{"formula": "trigonal Ta2TiGe3C6", "sg": "P3m1", "xc": "MACE-MPA-0 (machine-learned potential)", "formation energy [eV/atom]": 0.2}
{"formula": "monoclinic Lu6Te2S", "sg": "C2/m", "xc": "vdW-DF-C09", "remark": "doubtful: it includes the strain energy of another functional's geometry", "formation energy [eV/atom]": -0.8}
{"formula": "rhombohedral BaRa2Al3Si3H3", "sg": "R3", "xc": "rMS-RPBEl", "formation energy [eV/atom]": -0.4}
{"formula": "HfSb", "sg": "Fm-3m", "xc": "r2SCAN", "formation energy [eV/atom]": -0.4}
{"formula": "monoclinic C10Br8", "sg": "P2_1/c", "xc": "vdW-DF3-opt2", "formation energy [eV/atom]": 0.1}
{"formula": "cubic Ni4CrSe8", "sg": "F-43m", "xc": "HSE06", "remark": "not the ground state; doubtful: the cells may be in different spin or electronic states, so their differences needn't come from the stated change", "formation energy [eV/atom]": -0.4}
{"formula": "triclinic C22H25Br2NO2S2Pb", "sg": "P-1", "xc": "r2SCAN+D3(BJ)", "formation energy [eV/atom]": -0.1}
{"formula": "Ta6WSi", "sg": "Pm-3", "xc": "BEEF-vdW", "formation energy [eV/atom]": -0.1}
{"formula": "trigonal BeZn2Se2Te", "sg": "P3m1", "xc": "r2SCAN", "formation energy [eV/atom]": -0.7}
{"formula": "rhombohedral Ba2IrAl", "sg": "R3m", "xc": "HSE06", "formation energy [eV/atom]": -0.4}
{"formula": "ScPdGa", "sg": "P-62m", "xc": "BEEF-vdW", "formation energy [eV/atom]": -0.8}
{"formula": "CoNi3Cu2", "sg": "P3m1", "xc": "RPA@PBEsol", "remark": "doubtful: it includes the strain energy of another functional's geometry", "formation energy [eV/atom]": 0.0}
{"formula": "trigonal sodium fluorotitanate", "sg": "P-31m", "xc": "PBEsol", "formation energy [eV/atom]": -3.2}
{"formula": "Ca3HfMoO7", "sg": "I4mm", "xc": "WC", "remark": "doubtful: it includes the strain energy of another functional's geometry", "formation energy [eV/atom]": -3.0}
{"formula": "monoclinic Ag2CdSiSe3Te", "sg": "Cm", "xc": "r2SCAN", "formation energy [eV/atom]": -0.4}
{"formula": "rhombohedral Sn4SiGe3", "sg": "R3m", "xc": "LDA", "formation energy [eV/atom]": 0.1}
{"formula": "hexagonal YSeH", "sg": "P-6m2", "xc": "PBEsol", "formation energy [eV/atom]": -1.5}
{"formula": "Ga5NPAs3", "sg": "Imm2", "xc": "PBEsol", "formation energy [eV/atom]": -0.2}
{"formula": "monoclinic PbGe3SSe3", "sg": "Cm", "xc": "PBEsol", "formation energy [eV/atom]": -0.3}
{"formula": "monoclinic Hf2TiPd4As4", "sg": "Pm", "xc": "PBEsol", "formation energy [eV/atom]": -0.8}
{"formula": "Pb4ZnSeTe4", "sg": "I4/mmm", "xc": "SevenNet-l3i5 (machine-learned potential)", "formation energy [eV/atom]": -0.4}
{"formula": "tetragonal SrNi2P2", "sg": "I4/mmm", "xc": "PBEsol", "formation energy [eV/atom]": -0.9}
{"formula": "orthorhombic Mg2Cd3AuCu2", "sg": "C222", "xc": "MS-B86bl", "remark": "doubtful: it includes the strain energy of another functional's geometry", "formation energy [eV/atom]": -0.1}
{"formula": "NbMo3SSe7", "sg": "Pm", "xc": "r2SCAN+D3(BJ)", "formation energy [eV/atom]": -0.8}